Computed values

monoclinic zirconia, substitutional iridium on the zirconium site, charge 0, spin 1/2, about C1 symmetry, nucleus: O with 1 Ir at 1.94 Å and 2 Zr at 2.07 to 2.19 Å, 1.94 Å from the atom with the most spin by DD-PBE0 on HSE06 geometries → isotropic hyperfine parameter a for ¹⁷O -8.66 MHz, ¹⁷O dipolar hyperfine coupling T (A∥ = a$_{iso}$ + 2T) -15.5 MHz, ¹⁷O C$_Q$ -5.27 MHz, atomic spin population (Voronoi partitioning) 0.090 electrons
α-alumina, substitutional nickel on the aluminum site, charge 0, spin 1/2, about C1 symmetry, nucleus: O with 3 Al at 1.85 to 1.96 Å and 1 Ni at 1.98 Å, 1.98 Å from the atom with the most spin by PBEsol on HSE06 geometries → isotropic hyperfine parameter a for ¹⁷O -34.4 MHz, ¹⁷O dipolar hyperfine coupling T (A∥ = a$_{iso}$ + 2T) -11.1 MHz, ¹⁷O C$_Q$ 2.61 MHz, atomic spin population (Voronoi partitioning) 0.061 electrons
monoclinic hafnium oxide, substitutional niobium on the hafnium site next to substitutional fluorine on the oxygen site, charge 0, spin 1, on the O site with 3 Hf at a mean 2.08 Å, about C1 symmetry, nucleus: O with 3 Hf at 2.13 to 2.21 Å and 1 Nb at 2.20 Å, 2.2 Å from the atom with the most spin by r2SCAN on HSE06 geometries (remark: in a test radical the isotropic part was over 25% off the all-electron value) → isotropic hyperfine parameter a for ¹⁷O -2.05 MHz, ¹⁷O dipolar hyperfine coupling T (A∥ = a$_{iso}$ + 2T) -1.85 MHz